{"compound": "rhombohedral Li2NbO6Ta", "space_group": "R3, no. 146", "system": "neutral vacancy on the O sublattice (site 2 of 2), 40 atoms per supercell, pure elements as reference", "method": "rVV10", "remark": "doubtful: it includes the strain energy of another functional's geometry", "defect formation enthalpy ΔHf [eV]": 6.32}